DFT results

## CaCdGeSe3 [P-6]
GGA-PBE results
density of states within about 0.2 eV of the Fermi level: 0.447 states/eV per atom
shear modulus (Hill average): 9.55 GPa
Young's modulus (Hill average): 26.61 GPa
elastic constant C11: 61.07 GPa
elastic constant C12: 43.52 GPa
elastic constant C13: 19.48 GPa

## rhenium(VI) oxide [P6322]
RPBE results
density of states within about 0.2 eV of the Fermi level: 0.237 states/eV per atom

## L12 PdCu3 [Pm-3m]
LDA (VWN) results
density of states within about 0.2 eV of the Fermi level: 0.379 states/eV per atom

## TaNb3C4 [C2/m], in the unit cell of TaNb3N4
GGA-PBE results
density of states within about 0.2 eV of the Fermi level: 0.343 states/eV per atom

## Ti3In [P63/mmc], in the unit cell of Ti3Al
WC results
remark: doubtful
density of states within about 0.2 eV of the Fermi level: 0.754 states/eV per atom

## BaLu2Ti [P-6m2], in the unit cell of BaLu2Zr
GGA-PBE results
density of states within about 0.2 eV of the Fermi level: 1.261 states/eV per atom
mean Fermi velocity: 2.534 10⁵ m/s

## rutile-type tungsten(IV) oxide
r²SCAN results
density of states within about 0.2 eV of the Fermi level: 0.243 states/eV per atom

## PtPdNi2Ge4 [Pm], uniaxial ε_[010] = -3.6%, ε_⊥ = 0
GGA-PBEsol results
density of states within about 0.2 eV of the Fermi level: 0.316 states/eV per atom
uniaxial stress, positive in tension: -7.719 GPa

## ScNbPS2 [R3m], -1% (0001) biaxial strain
PBE+D3(BJ) results
density of states within about 0.2 eV of the Fermi level: 0.426 states/eV per atom
energy relative to the unstrained cell: 2.222 meV/atom
mean in-plane stress, positive in tension: -1.830 GPa

## InTiO3 [Pm-3m]
GGA-PBE results
density of states within about 0.2 eV of the Fermi level: 0.275 states/eV per atom
shear modulus (Hill average): 68.18 GPa
Young's modulus (Hill average): 180.7 GPa
elastic constant C11: 274.4 GPa
elastic constant C12: 121.6 GPa
elastic constant C44: 63.19 GPa

## WTaS2Se2 [P-6m2], under +3.38% shear between [11-20] and [0001]
LDA (VWN) results
density of states within about 0.2 eV of the Fermi level: 0.459 states/eV per atom

## MoReS4, sheet
r2SCAN+rVV10 results
density of states within about 0.2 eV of the Fermi level: 0.471 states/eV per atom

## Cr3Mn3Pt2 [P-6m2], in the unit cell of Mo3Mn3Pt2
r²SCAN results
remark: doubtful
density of states within about 0.2 eV of the Fermi level: 1.034 states/eV per atom

## HfVN2 [P-6m2]
GGA-PBE results
density of states within about 0.2 eV of the Fermi level: 0.502 states/eV per atom
mean Fermi velocity: 2.918 10⁵ m/s

## SbGaSeTe2 [R3m]
PBE+D3(BJ) results
density of states within about 0.2 eV of the Fermi level: 0.179 states/eV per atom

## PtCu2 [Fm-3m]
r²SCAN results
remark: doubtful
density of states within about 0.2 eV of the Fermi level: 0.369 states/eV per atom
mean Fermi velocity: 3.229 10⁵ m/s

## Si2GeSn [P3m1], +1.2% (10-10) biaxial strain
GGA-PBE results
density of states within about 0.2 eV of the Fermi level: 0.031 states/eV per atom
energy relative to the unstrained cell: 3.045 meV/atom
mean in-plane stress, positive in tension: 1.656 GPa

## columbium
PW91 results
density of states within about 0.2 eV of the Fermi level: 1.544 states/eV per atom
mean Fermi velocity: 5.505 10⁵ m/s

## B2 NiZn
GGA-PBE results
density of states within about 0.2 eV of the Fermi level: 0.606 states/eV per atom
mean Fermi velocity: 4.678 10⁵ m/s

## tetragonal NbRu, uniaxial ε_[110] = +1%, ε_⊥ = 0
GGA-PBEsol results
density of states within about 0.2 eV of the Fermi level: 1.167 states/eV per atom
mean Fermi velocity: 4.605 10⁵ m/s
energy relative to the unstrained cell: 1.219 meV/atom
uniaxial stress, positive in tension: 3.313 GPa

## PbSi2Ge3 [I-4m2]
SCAN results
remark: doubtful
density of states within about 0.2 eV of the Fermi level: 0.059 states/eV per atom

## WC-type vanadium(III) nitride [P-6m2]
PW91+SOC results
remark: doubtful
density of states within about 0.2 eV of the Fermi level: 0.160 states/eV per atom

## SrFeNO2 [P4/mmm], +2% (001) biaxial strain
GGA-PBE results
density of states within about 0.2 eV of the Fermi level: 0.474 states/eV per atom
spin polarisation near the Fermi level: -18.16 %
largest spin moment on one atom: 2.028 μB
energy relative to the unstrained cell: 7.219 meV/atom
mean in-plane stress, positive in tension: 4.857 GPa

## Au3Cu3Sn2 [Amm2], under +1.12% shear between [001] and [100]
r²SCAN results
density of states within about 0.2 eV of the Fermi level: 0.245 states/eV per atom